| formula | system | theory | remark | Arrhenius activation energy of the reaction from the adsorbed state (250 °C) [eV] | log10 of the rate constant of the reaction from the adsorbed state in s⁻¹ (250 °C) | log10 of the reverse rate constant in s⁻¹ (250 °C) | Arrhenius activation energy of desorption of the gaseous product (250 °C) [eV] | log10 of the rate constant of desorption of the gaseous product in s⁻¹ (250 °C) | log10 of the reaction probability per collision (250 °C) |
|---|---|---|---|---|---|---|---|---|---|
| amorphous SiO2 with 4.1 OH per nm², carrying the product of O-H* + Mo(cht)(CO)3 → O-Mo(CO)3(cht·H)* | reaction Mo(CO)3(cht·H)* + H2 → MoH(CO)3* + cht·H2, 1.45 nm² periodic slab, gas held at 10 Pa | transition-state theory on ωB97M-V//r²SCAN+rVV10 | not checked against measurements; one patch of a glass that a learned potential made; the slab has a lower form | 1.38 | -2.8 | 4.6 | 0.99 | 9.1 | -15.3 |